First-principles data

PBEsol run on chalcopyrite CdGeP2(110) slab, 6.1 Å thick film finished: ionization potential = 5.4 eV
PBEsol run on α-SnO [P4/nmm], free-standing 2D crystal, 1L nanosheet finished: ionization potential = 5.5 eV [measured: SnO (P4/nmm): ionisation energy = 4.65 eV (film, p-type, measured in air, photoelectron spectroscopy in air)]
SCAN run on WMoO6 [Pm], sheet, 1 layer (remark: doubtful) finished: ionization potential = 8.6 eV
r²SCAN run on CsI [Fm-3m], (001) surface, 11.5 Å film finished: ionization potential = 5.7 eV [measured: CsI (Pm-3m): ionisation energy = 6.4 eV (photoemission threshold)]
PBE+D4 run on CdSe (cadmium selenide), (110) surface slab, ~13 Å thick, outermost Se replaced by S finished: ionization potential = 5.8 eV
PBEsol run on ordered Si0.5Ge0.25Sn0.25(11-20) slab [R3m], 6.1 Å layer with hydrogen surface passivation finished: ionization potential = 4.7 eV
PBE+D3(BJ) run on zinc-blende AlP [F-43m], (110) surface, 9.7 Å film finished: ionization potential = 5.7 eV
PBE+D3 run on ilmenite-type ZnSnO3(0001) slab [R-3], 9.5 Å thick film finished: ionization potential = 6.9 eV
HSE06@PBE run on InGa2As3 (indium gallium arsenide) [Cmc2_1], (010) surface plane, 7.1 Å thick film finished: ionization potential = 5.3 eV
LDA run on ordered GaSe0.5S0.5 [P3m1], free-standing 2D crystal, 1L nanosheet (remark: doubtful) finished: ionization potential = 6.5 eV
PBE run on HfSn3Se8 (hafnium tin selenide), free-standing 2D crystal finished: ionization potential = 6.0 eV
PBEsol run on ordered Sn0.25Si0.25Ge0.5(110) slab [I-42d], 6.2 Å layer with hydrogen surface passivation finished: ionization potential = 4.7 eV
PBEsol run on ordered Sn0.5Si0.5O2(100) slab [Pmn2_1], 8.9 Å thick film finished: ionization potential = 6.4 eV
revTPSS run on ordered Mg0.5Hg0.5Te(11-20) slab [R3m], 6.9 Å thick film finished: ionization potential = 5.3 eV
optB88-vdW run on Sb4SeSTe4 [Pm], sheet, 1 layer (remark: doubtful) finished: ionization potential = 5.5 eV
PBE+U run on rutile VO2(001) slab, 5.6 Å thick film finished: ionization potential = 6.1 eV